Computed values

r2SCAN+rVV10 predicts that the (0001) surface of Ag2SiF6 (P-3m1) (remark: about 0.3 eV more on a face of like energy; the crystal distorts in a learned potential) has a χ (semilocal DFT) of 4.18 eV and an ionisation energy I at the semilocal level of 7.05 eV.
r2SCAN predicts that O7Sn2Ta2(010) surface (Cmc2_1, No. 36) has a χ (semilocal DFT) of 4.17 eV and an ionisation energy I at the semilocal level of 6.34 eV.
r2SCAN+rVV10 predicts that chalcopyrite AlCuSe2(110) surface has a χ (semilocal DFT) of 3.81 eV and an ionisation energy I at the semilocal level of 5.34 eV.
r2SCAN predicts that perovskite InLaO3(100) surface (remark: about 0.4 eV less on a face of like energy) has a χ (semilocal DFT) of 2.60 eV and an ionisation energy I at the semilocal level of 6.09 eV.
r2SCAN+rVV10 predicts that the (11-2) surface of MnGaF5 (C2/c) has a χ (semilocal DFT) of 3.58 eV and an ionisation energy I at the semilocal level of 6.49 eV.
r2SCAN+rVV10 predicts that wolframite-type NbO4Sc(010) surface (P2/c, No. 13) has a χ (semilocal DFT) of 3.37 eV and an ionisation energy I at the semilocal level of 7.37 eV.
r2SCAN+rVV10 gives BiS2(001) surface (C2/m, No. 12) (remark: from the mean of two unlike faces) a χ (semilocal DFT) of 3.80 eV and an ionisation energy I at the semilocal level of 5.06 eV.
r2SCAN+rVV10 predicts that CHf2N4(01-11) surface (P-3m1, No. 164) has a χ (semilocal DFT) of 2.98 eV and an ionisation energy I at the semilocal level of 5.79 eV.